Calculated properties

compound; space group; functional; mean atomic volume [Å^3/atom]
RbC; Immm; WC; 29.3
Fr₂Cs₂CuBr₃; Cmmm; PET-MAD-S 1.6+D3(BJ) (machine-learned potential); 47.3